First-principles data

r²SCAN+rVV10 predicts that CaCdO2H2Cl2 (P3m1) has a pressure derivative of the band gap of 81.1 meV/GPa, a calculated hydrostatic deformation potential of the gap (dE_g/dlnV) of -3.91 eV, a calculated volume deformation potential of the minimum direct band gap of -4.02 eV and a bulk modulus of elasticity of 48.2 GPa.
r²SCAN+rVV10 gives Tl3BiPu2S6 (C2/m) a mean Tl Bader volume of 30.1 Å³, a mean Bi Bader volume of 22.0 Å³, a mean Pu Bader volume of 20.6 Å³ and a mean S Bader volume of 28.3 Å³.
DFT-r2SCAN gives Al4AgMg (C2/m) an Im ε_inter at ħω = 3 eV of 9.7 and an Im ε_inter at ħω = 5 eV of 1.9.
r²SCAN+rVV10 gives PaRb3Te4 (Cmmm) a number of electrons in occupied 4p states per Rb atom of 6.0, a band center ε_4p − E_VBM of occupied Rb states of -11.02 eV, a number of electrons in occupied 6d states per Pa atom of 2.8, a number of electrons in occupied 5f states per Pa atom of 1.7, a band center ε_5f − E_VBM of occupied Pa states of -0.94 eV and a number of electrons in occupied 5s states per Te atom of 1.7.
DFT-r2SCAN gives TaNb3Ga2C2 (P3m1) a formation energy per atom of -0.6 eV/atom.
DFT-r2SCAN gives TlNa (Cmcm) a real relative permittivity (n² − k²) at 633 nm of -13 and an imaginary part of the dielectric function at 633 nm of 6.8.
DFT-r2SCAN gives Ga3Co4Ti2 (P-3m1) a volume dependence of the magnetic moment, ∂ln m/∂ln V of 1.37 and a bulk modulus of elasticity of 158 GPa.
r²SCAN+rVV10 gives GeVTe3 (R-3) an electronic density of states at the Fermi level N(EF) of 0.093 per eV per atom.